Q: What does RPBE give for an ordered alloy with B on 1 of 16 Ge sites in Ge in Fd-3m (neutral Ge15B cell of symmetry F-43m, in shear on (111) along [11-2], other stresses relaxed)?
A: The true shear stress at a shear strain of 1.4% is 0.47 GPa, the true shear stress at a shear strain of 3.5% is 1.19 GPa, the true shear stress at a shear strain of 7% is 2.26 GPa, the true shear stress at a shear strain of 10.5% is 3.26 GPa, the true shear stress at a shear strain of 14% is 4.14 GPa and the true shear stress at a shear strain of 17.5% is 4.83 GPa.